Q: What does LAK on r2SCAN geometries give for an O atom (bonded to 3 In and 1 Zn; 3.02 Å from the defect) at interstitial H (charge +1; as a hydroxyl; nearest metals Zn at 2.3 Å, Ga at 2.4 Å, Zn at 2.8 Å, In at 3.0 Å and Ga at 3.1 Å) in a-InGaZnO4 (remark: such values missed their lab check; a learned potential made the glass; the structure isn't a minimum in HSE06; includes a lasting rearrangement of the glass)?
A: The ¹⁷O quadrupolar coupling constant C_Q is -2.20 MHz.